Mg3BN3 (magnesium boronitride) (#123), under biaxial strain of -3% in the (001) plane, other dimensions fixed; r2SCAN; E_strain 21.54 meV per atom; avg. in-plane stress (+ = tension) -11.35 GPa
SrZn2F6 (#12), under biaxial strain of +2.4% in the (001) plane, other dimensions fixed; r2SCAN; calculated Eg 5.1 eV
Ru4PtAl5 (P4/mmm); MACE-MPA-0 (machine-learned potential); ΔEf -0.8 eV per atom
ZrNb2WS8 (#156); rVV10; G_Hill 21.90 GPa; Young's modulus (Voigt–Reuss–Hill average) 57.54 GPa; C11 165.4 GPa; C12 61.18 GPa; C13 11.62 GPa; C33 53.76 GPa
Cu2HfP2 (#164), at 2 GPa; HSE06 (remark: without LO-TO splitting); highest optical phonon frequency at Γ 359 cm^-1
InAlB2SbP3 (Pmm2); PBEsol; bulk modulus K 91 GPa
CaCdSn2O6 (#44), constrained to the CaMgSn2O6 lattice; r2SCAN (remark: without LO-TO splitting); highest optical phonon frequency at Γ 790 cm^-1
MgHfZnGa (#47), +1.5% equibiaxial strain in (010); r2SCAN; DOS within ~0.2 eV of EF 0.314 states/eV per atom; mean Fermi speed 6.575 10⁵ m/s; E_strain 4.308 meV per atom; avg. in-plane stress (+ = tension) 2.588 GPa
stibnite (diantimony trisulfide), under uniaxial strain of +2% in the [001] direction; r²SCAN+D3(BJ) (remark: without LO-TO splitting); highest optical phonon frequency at Γ 347 cm^-1
Na2LiPb (#216); PBEsol; ΔEf -0.2 eV per atom
Mn5W (#12); PBEsol (remark: doubtful); unit-cell edge length b 3.032 angstrom
HfSeH2 (R3m), -2.25% biaxial strain in the (0001) plane, other dimensions held; WC; calculated minimum vertical band gap 0.486 eV
Li3N (trilithium nitride) (#221), under uniaxial strain of -1% in the [001] direction; HSE06; calculated minimum vertical band gap 2.554 eV
ZnSiN2 (R-3m); WC; calculated minimum vertical band gap 2.800 eV
Li3Tl2Br5 (#12), +1% equibiaxial strain in (001); BLYP; calculated Eg 3.2 eV
Ti2VC3 (#71); r2SCAN; DOS within ~0.2 eV of EF 0.321 states/eV per atom; Drude plasma energy ħω_p averaged over directions 4.722 eV; directionally averaged resistivity–mean free path product 11.55 10⁻¹⁶ Ω m²
NaLi2BiI6 (R3), +1.5% biaxial strain in the (0001) plane; r2SCAN; softest optical mode frequency at q = 0 (negative if unstable) 35.59 cm^-1; average electronic part of the relative permittivity 4.504; zero-frequency electronic refractive index (directional average) 2.122; signed birefringence (nε − nω) -0.023
YNiSi (#187); HSE06; DOS within ~0.2 eV of EF 0.549 states/eV per atom; mean Fermi speed 5.193 10⁵ m/s
Sn2PtS3Se3 (#156), under uniaxial strain of +2.4% in the [0001] direction; HSE06+D3(BJ); calculated Eg 0.9 eV
Mg5S3SeTe (#44), at 2 GPa; PBEsol; volume per atom 24 Å³ per atom
Hf2ZrS2Se4 (#156); LDA; hole eff. mass (directional harmonic avg.) 0.248 m_e
rock-salt YN (Fm-3m), -1.5% uniaxial strain along [001]; TM; E_strain 3.504 meV per atom; stress along the uniaxial loading direction (positive for tension) -5.098 GPa
ordered GaI0.5Br0.5 (#12); HSE06+D3(BJ); volume per atom 33 Å³ per atom
CaAg2S2 (P-3m1); r2SCAN; volume per atom 21 Å³ per atom
Sr2RuTlO6 (#225); r2SCAN (remark: not the ground state); largest atomic spin magnetic moment 1.794 μ_B
Ag4SiGeSeS5 (#8); SevenNet-l3i5 (machine-learned potential); shear sound speed (polycrystalline) 1.617 km/s; Debye temperature from elastic constants 190.7 K
RbMgBi (#129), -1.5% equibiaxial strain in (110); PBEsol; softest optical mode frequency at q = 0 (negative if unstable) 51.86 cm^-1
In4NAs3 (#160), -0.8% equibiaxial strain in (0001); HSE06; volume per atom 25 Å³ per atom
AgH4MoNSe4 (#82); B1WC; calculated Eg 1.7 eV
B6AsP3Sb2 (#1); PET-MAD-S 1.6+D3(BJ) (machine-learned potential) (remark: without LO-TO splitting); highest optical phonon frequency at Γ 776 cm^-1
B19 MoRh, sheared by +1.5% between the [100] and [001] axes; HSE06; DOS within ~0.2 eV of EF 0.568 states/eV per atom; mean Fermi speed 6.484 10⁵ m/s; E_strain -2.836 meV per atom; shearing stress (τ) 0.245 GPa
ZrPt2Se3Te3 (#156); HSE06+D3(BJ); DOS within ~0.2 eV of EF 0.154 states/eV per atom